Computed values

compound; symmetry; system; theory; result
hexagonal Ga3Ti4; P6/mmm, hexagonal; -; WC; density of states N(E) averaged over approximately EF ± 0.2 eV 0.433 states/eV per atom
cubic AlCuNiTi; F-43m, cubic; +1% equibiaxial strain in (001); SCAN+rVV10; "density of states N(E) averaged over approximately EF ± 0.2 eV 0.482 states/eV per atom; mean carrier speed at the Fermi energy 3.402 10⁵ m/s; energy difference ΔE with respect to the unstrained lattice 1.494 meV per atom; average in-plane stress (σxx + σyy)/2 (tensile > 0) 1.938 GPa"